Q: What does r2SCAN+U give for AgNiCl3 (R3c)?
A: The maximum local magnetic moment is 1.66 Bohr magnetons, the net magnetization is 0.00 T and the lowest energy among non-FM spin configurations, referenced to FM is -68 meV per magnetic atom.

Task: estimate the r2SCAN meta-GGA result for LaAuSn (P-62m, hexagonal) (no spin).
Answer: formation energy -0.83 eV per atom

Q: What does r2SCAN+U give for K2NaMnF6 (P4/mnc, tetragonal)?
A: The bulk modulus is 49 GPa.

Task: estimate the r2SCAN meta-GGA result for Eu3Cu2P3 (R-3m).
Answer: maximum local magnetic moment 6.72 Bohr magnetons, net magnetization 1.39 T, abs((N_↑ − N_↓)/(N_↑ + N_↓)) at EF 96 % and lowest energy among non-FM spin configurations, referenced to FM 9 meV per magnetic atom

Task: estimate the r2SCAN meta-GGA result for cesium cyanate (CsOCN) (Ima2, orthorhombic).
Answer: formation energy -1.09 eV per atom

Task: estimate the r2SCAN meta-GGA result for Ti2Co3Si2 (R3m, rhombohedral).
Answer: magnetization M 0.14 μ_B/atom

Task: estimate the r2SCAN meta-GGA result for LiCaF3 (Cmcm, orthorhombic).
Answer: volume per atom 10.9 Å^3/atom

Q: What does r2SCAN+rVV10 give for Ge5As2Te (C2/m, monoclinic)?
A: The magnetization M is 0.00 μ_B/atom.

Task: estimate the r2SCAN meta-GGA result for Y2Mn2AsPO2 (P4mm, tetragonal).
Answer: maximum local magnetic moment 3.66 Bohr magnetons, net magnetization 0.00 T and lowest energy among non-FM spin configurations, referenced to FM -510 meV per magnetic atom

Q: What does HSE06 hybrid DFT give for RbSmTe2 (R-3m, rhombohedral) (remark: 4f levels left out)?
A: The calculated band gap is 1.91 eV.

Q: What does r2SCAN meta-GGA give for WMn2FeB4 (Pm, monoclinic)?
A: The maximum local magnetic moment is 2.76 Bohr magnetons, the net magnetization is 1.22 T, the abs((N_↑ − N_↓)/(N_↑ + N_↓)) at EF is 20 % and the lowest energy among non-FM spin configurations, referenced to FM is 66.5 meV per magnetic atom.

Q: What does r2SCAN meta-GGA give for vacancy-ordered double perovskite Rb2HfCl6 (Fm-3m)?
A: The D_calc is 3.53 g cm⁻³, the formation energy with respect to competing phases is -100 meV per atom and the cohesive energy (E_coh) is 4.03 eV per atom.

Task: estimate the GGA-PBE result for Zn3Mn5O12 (P1, triclinic).
Answer: formation energy -1.60 eV per atom

Task: estimate the GGA-PBE result for CsPt2S3 (R-3m, rhombohedral).
Answer: magnetization M 0.00 μ_B/atom

Q: What does r2SCAN meta-GGA give for Ba4Mn2TiSiO12 (R-3m, rhombohedral)?
A: The volume per atom is 12.7 Å^3/atom.

Task: estimate the HSE06 hybrid DFT result for Cu2Si2PN5 (Cmc21, orthorhombic).
Answer: calculated band gap 3.47 eV